Simulation summary

Calculations on the reaction O2* → 2 O* on Ru(0001) precovered with 1.3 dmbd per nm² (1.59 nm² cell, dmbd: 2,3-dimethylbutadiene) with rev-vdW-DF2 (remark: this method missed its lab check on clean surfaces' barriers; an adsorbed state may be short-lived) yield an activation energy (E_a) relative to the adsorbed reactant state of 0.03 eV.
Calculations on Al(CH3)2* dissociation into Al(CH3)* and CH3* on Mo(111) with RPBE//rev-vdW-DF2 yield an activation energy (E_a) relative to the adsorbed reactant state of 0.46 eV.